First-principles data

Compound, Space group, Method, Remark, Conventional-cell β [°]
C7H5Bi, Pc, HSE06+D3, doubtful: two programs disagree under rVV10, 94.08
Zn2LaAuTe4, P2/m, DFT-r2SCAN, -, 106.3